Simulation summary

| crystal | system | theory | remark | isotropic ⁷³Ge hyperfine coupling a [MHz] | axial ⁷³Ge hyperfine coupling b (A∥ = a + 2b) [MHz] |
|---|---|---|---|---|---|
| Ge | Ti interstitial, at the measured lattice, charge +2, spin 1, about C3v symmetry, nucleus: Ge with 4 Ge at 2.44 to 2.45 Å, 6.19 Å from the atom with the most spin, mean of 6 alike | DD-PBE0 on HSE06 geometries | the isotropic part lacks core polarization | -2.04 | -0.08 |